Simulation summary

Calculations on an O atom (bonded to 1 In, 1 Ga and 1 Zn; 2.84 Å from the defect) at interstitial H (charge -1; as H on metal; nearest metals In at 1.8 Å, In at 2.0 Å, In at 3.3 Å, Zn at 3.4 Å and Ga at 3.4 Å) in amorphous InGaZnO4 with a low mass density of 5.53 g cm⁻³ with r2SCAN meta-GGA (remark: such values missed their lab check; a learned potential made the glass; usually not the lowest form at this charge) yield a C_Q (e²qQ/h) of ¹⁷O of 4.61 MHz and an asymmetry parameter of the nuclear quadrupole interaction of 0.48.